| crystal | symmetry | system | method | remark | result |
|---|---|---|---|---|---|
| C10H18Br2N4S2Sn | P-1 | uniaxial strain ∥ [010]: -1.2% | optB88-vdW | doubtful: the cell's symmetry or starting geometry may have kept it from a lower structure | electron band mass 3.45 m₀ |
| Pt5PbP | P4/mmm | +1.2% biaxial strain in the (110) plane | HSE06 | - | average volume per atom 16.5 Å^3/atom |